Cr1 Hf8 (space group I4/mmm) by GGA-PBEsol -> lowest q = 0 optical phonon frequency ν_opt (minus sign if imaginary) -46.29 cm⁻¹